Simulation summary

formula & symmetry & theory & remark & Pt4S3Se3Te2–Sn4S3Se3Te2 mixing energy (Pm endmembers as reference) [meV per atom] \\
\hline
Sn3PtS3Se3Te2 & Pm & PBE & doubtful: it includes the strain energy of another functional's geometry & 5.788 \\